First-principles data

La$_6$Sc$_3$Pd$_2$Ir$_{10}$Sb$_9$ (C2, #5), middle pair | r2SCAN+SOC (remark: doubtful: it includes the strain energy of another functional's geometry) | pair association energy (negative favors association): 0.056 eV
Nb$_{11}$ReAl$_4$ (Cc, #9), well-separated dopants | SOGGA11 (remark: doubtful: it includes the strain energy of another functional's geometry) | pair association energy (negative favors association): -0.040 eV
Si$_{35}$C$_{33}$O$_2$ (P1, #1), middle pair | r2SCAN (remark: doubtful: the cells may differ in a second way, such as a distortion that only some of them made, so their differences needn't come from the stated change) | pair association energy (negative favors association): 0.099 eV
W$_2$Mo$_2$Si$_6$GeC$_9$ (R3m, #160), middle pair | r2SCAN+SOC (remark: doubtful: it includes the strain energy of another functional's geometry) | pair association energy (negative favors association): -2.710 eV
Hf$_{13}$Re$_2$Te$_{10}$ (P1, #1), two solute atoms near each other | HSE06 (remark: doubtful: it includes the strain energy of another functional's geometry) | pair association energy (negative favors association): 1.524 eV
B$_{24}$AuSi$_7$ (Cm, #8), two solute atoms near each other | r2SCAN | pair association energy (negative favors association): -0.210 eV
ordered Ta$_{0.25}$Nb$_{1.75}$C (Cm, #8), two solute atoms near each other | PBEsol (remark: doubtful: the cells may differ in a second way, such as a distortion that only some of them made, so their differences needn't come from the stated change) | pair association energy (negative favors association): -0.068 eV
MnAl10Au2 (P1), close pair | PET-OMat-S (machine-learned potential) | pair association energy (negative favors association): 0.070 eV
Ga$_9$TeSe$_5$S$_3$ (P31m, #157), middle pair | MACE-MPA-0 (machine-learned potential) (remark: doubtful: it includes the strain energy of another functional's geometry) | pair association energy (negative favors association): -0.111 eV
Ta4SbS7 (P-3m1), far pair | HSE06+D3(BJ) (remark: doubtful: it includes the strain energy of another functional's geometry) | pair association energy (negative favors association): 0.408 eV
Mg2Pb4Se5I (P2/m), close pair | vdW-DF (remark: doubtful: the cells may differ in a second way, such as a distortion that only some of them made, so their differences needn't come from the stated change) | pair association energy (negative favors association): -0.193 eV
Ta12MoW5 (P-1), close pair | HSE03 (remark: doubtful: it includes the strain energy of another functional's geometry) | pair association energy (negative favors association): 0.003 eV
Ta$_4$BiS$_7$ (Cm, #8), middle pair | TM (remark: doubtful: it includes the strain energy of another functional's geometry) | pair association energy (negative favors association): 0.052 eV
Co13Au2Ni12 (Cm), close pair | EAM (force field) | pair association energy (negative favors association): 0.089 eV
Mn$_3$Ir$_2$Pt$_{10}$Ga (Pmm2, #25), two solute atoms near each other | MACE-MPA-0 (machine-learned potential) | pair association energy (negative favors association): -0.080 eV
Cd9Al2Zn13O24 (P3), far pair | r2SCAN+rVV10 (remark: doubtful: the reference from which the result counts may be unsound) | pair association energy (negative favors association): 1.179 eV
ordered In$_{1.5}$Ga$_{10.5}$Te$_5$BrS$_6$ (P31m, #157), middle pair | HSE06+D3(BJ) (remark: doubtful: it includes the strain energy of another functional's geometry) | pair association energy (negative favors association): 0.173 eV
Mn$_8$Al$_7$As (Cmmm, #65), middle pair | PBEsol (remark: doubtful) | pair association energy (negative favors association): 0.029 eV
Ti$_4$Ta$_4$C$_7$N (Fdd2, #43), well-separated dopants | PET-OMat-S (machine-learned potential) | pair association energy (negative favors association): -0.008 eV
In$_6$Ga$_6$PN$_9$As$_2$ (P3m1, #156), middle pair | SevenNet-0 (machine-learned potential) | pair association energy (negative favors association): -0.861 eV
Ge8SnSe7 (Pm), middle pair | rVV10 (remark: doubtful) | pair association energy (negative favors association): -0.890 eV
In15Ga9Te12As2Se10 (Cm), close pair | rVV10 (remark: doubtful: the reference from which the result counts may be unsound) | pair association energy (negative favors association): -0.063 eV
GaAl$_5$GeBN$_8$ (Fmm2, #42), well-separated dopants | rev-vdW-DF2 (remark: doubtful: it includes the strain energy of another functional's geometry) | pair association energy (negative favors association): -0.704 eV
Pt$_6$NbAl$_8$ (P$\bar{3}$1m, #162), well-separated dopants | HSE06 (remark: doubtful: it includes the strain energy of another functional's geometry) | pair association energy (negative favors association): -0.033 eV